Calculated properties

Ce4CNCl2 (P2/m) / r²SCAN / magnetic moment per atom 0.00 Bohr magnetons per atom
cubic Sc3Se3S (I4_132, cubic) / r²SCAN / ⟨q_Bader⟩(Sc) 1.74 e / ⟨q_Bader⟩(Se) -1.23 e / ⟨q_Bader⟩(S) -1.52 e
orthorhombic CaCu6Ga6 (Immm, orthorhombic) / r²SCAN / ⟨q_Bader⟩(Ca) 1.32 e / ⟨q_Bader⟩(Cu) -0.23 e / ⟨q_Bader⟩(Ga) 0.01 e
hexagonal LaZnTl (P6_3/mmc, hexagonal) / r²SCAN / C11 131 GPa / C12 34.8 GPa / C13 38.7 GPa / C33 69.5 GPa / C44 46.7 GPa
tetragonal Ca4Zn (P-42_1c, tetragonal) / r²SCAN / ΔH_f -0.07 eV per atom
CaLaBi (I4/mmm) / r2SCAN+rVV10 / electric field gradient (EFG) V_zz at calcium nuclei -1.01 ×10²¹ V/m² / asymmetry parameter η of the Ca EFG tensor 0.00 / magnitude of the Ca quadrupole coupling constant 0.996 MHz / maximum calcium nuclear quadrupole resonance (NQR) frequency 0.213 MHz / electric field gradient (EFG) V_zz at lanthanum nuclei -15.1 ×10²¹ V/m² / asymmetry parameter η of the La EFG tensor 0.63
tetragonal LaSc5Ru4 (P4/mmm, tetragonal), 99Ru Mössbauer spectroscopy / r²SCAN / mean IS (vs. metallic Ru) -0.10 mm/s
monoclinic C10H12F2O2S (P2_1, monoclinic) / r2SCAN+rVV10 / ΔH_f -0.36 eV per atom
Zr2Rh2Ga3 (C2/m) / r²SCAN / volume 16.8 A^3/atom
triclinic C6H10CuLi2O11 (P-1, triclinic) / r2SCAN+rVV10 / ΔH_f -1.08 eV per atom
tetragonal SrRhBi2 (P4/nmm, tetragonal) / r2SCAN+rVV10 / ε″ (interband, 3 eV) 5.8 / ε″ (interband, 5 eV) 6.8
cubic Zr4Sb3 (I-43d, cubic) / r²SCAN / magnitude of the Sb quadrupole coupling constant 73.5 MHz / maximum antimony nuclear quadrupole resonance (NQR) frequency 22.1 MHz
triclinic C36H12F4N4 (P-1, triclinic) / r2SCAN+rVV10 / F 2p PDOS per atom integrated over occupied states 5.0 / centroid of the occupied F 2p PDOS (E_VBM = 0) -7.07 eV
monoclinic La4Ir2S (C2/m, monoclinic) / r²SCAN / absorptive part ε_2 of the interband dielectric function averaged from 800 to 2500 nm 23
monoclinic HgPuBr6 (C2/m, monoclinic) / r2SCAN+rVV10 / centroid of the occupied Br 4p PDOS (E_VBM = 0) -1.63 eV
cubic V6MnIn (Pm-3, cubic) / r²SCAN / ε″ (interband, 0.5 eV) 98 / ε″ (interband, 0.75 eV) 81 / ε″ (interband, 1 eV) 62 / ε″ (interband, 1.25 eV) 45 / ε″ (interband, 1.5 eV) 46 / ε″ (interband, 2 eV) 26
monoclinic RbNp2F8 (C2/m, monoclinic) / r²SCAN / N(E_F) including spin-orbit coupling 0.80 per eV per atom
orthorhombic Ba3GeSe5 (Pnma, orthorhombic) / HSE06 / theoretical VBM–CBM gap 2.35 eV
triclinic Bi11O16(PO4) (P1, triclinic) / r²SCAN / effective mass of holes in a direction inclined at 11° to [1−11] 4.8 m_e / effective mass of holes in a direction inclined at 8° to [10−1] 7.2 m_e / effective mass of holes in a direction inclined at 6° to [111] 17 m_e
Ti5Fe6Al (Immm) / r²SCAN / volume 12.4 A^3/atom
monoclinic Sc3Zn7Ga4 (C2/m, monoclinic) / r²SCAN / ε″ (interband, 0.5 eV) 54 / ε″ (interband, 0.75 eV) 43 / ε″ (interband, 1 eV) 40 / ε″ (interband, 1.25 eV) 42 / ε″ (interband, 1.5 eV) 34 / ε″ (interband, 2 eV) 25
tetragonal Ta4CuB (P4/mcc, tetragonal) / r²SCAN / ε″ (interband, 0.5 eV) 68 / ε″ (interband, 0.75 eV) 50 / ε″ (interband, 1 eV) 45 / ε″ (interband, 1.25 eV) 38 / ε″ (interband, 1.5 eV) 28 / ε″ (interband, 2 eV) 24
monoclinic PtTeS (C2/m, monoclinic) / r2SCAN+rVV10 / ΔH_f -0.40 eV per atom
tetragonal NbNi4As2 (P4_2/mnm, tetragonal) / r²SCAN / average Bader volume of Nb 14.5 Å³ / average Bader volume of Ni 10.9 Å³ / average Bader volume of As 15.3 Å³